Simulation summary

1. CHCHO adsorbed on Ir(100): r2SCAN+rVV10//rev-vdW-DF2 (remark: the same calculation in rev-vdW-DF2 missed its lab check) formation energy (against CH4(g), H2O(g) and H2(g)) 1.56 eV